Task: estimate the rev-vdW-DF2//r2SCAN+rVV10 result for the reaction Cu* + 2 HCl(g) + 2 NH3(g) → Cu vacancy holding 2 H + CuCl2(NH3)2(g) at a top Cu atom (originally bonded to 3 O) on CuO(111) at zero adsorbate coverage (1.39 nm² cell) (remark: not checked against measurements; another spin state is close in energy; its electronic state is in doubt; r2SCAN+rVV10 distorts this crystal's cell).
Answer: net reaction energy per atom removed -2.24 eV

Task: estimate the r2SCAN+rVV10 result for the reaction Ca* + 2 F* + H(Me2amd)(g) → Ca vacancy + CaF(Me2amd)(g) + HF(g) (Me2amd = N,N'-dimethylacetamidinate) at a top Ca atom (originally bonded to 7 F) on CaF2(111) slab (1.52 nm² cell) (remark: this method missed its lab check on which materials etch).
Answer: net reaction energy per atom removed 6.81 eV